Crystal & Symmetry & Theory & Calculated bandgap energy [eV] \\
\hline
RbGa$_{2}$TiSbO$_{8}$ & P4$_{2}$/m, no. 84 & HSE06 hybrid DFT & 4.03 \\
Pd$_{2}$Hg$_{5}$ & Ibam, no. 72 & r2SCAN meta-GGA & 0.00 \\
Hg$_{2}$ZnBeS$_{4}$ & I$\bar{4}$, no. 82 & DD-r²SCANH with spin-orbit coupling & 2.31 \\
In12Ga11Si2P23 & P3m1 & HSE06 hybrid DFT & 0.52 \\
(H$_{3}$O)LiSO$_{4}$ & Pna2$_{1}$, no. 33 & an optimally tuned hybrid & 10.49 \\
CdGe$_{3}$O$_{7}$ & P$\bar{1}$, no. 2 & r2SCAN meta-GGA & 2.07 \\
Y$_{5}$TaWO$_{12}$ & P$\bar{1}$, no. 2 & G0W0 with spin-orbit coupling & 2.76 \\
CdHfO$_{3}$ & Pnma, no. 62 & DD-r²SCANH with spin-orbit coupling & 4.87 \\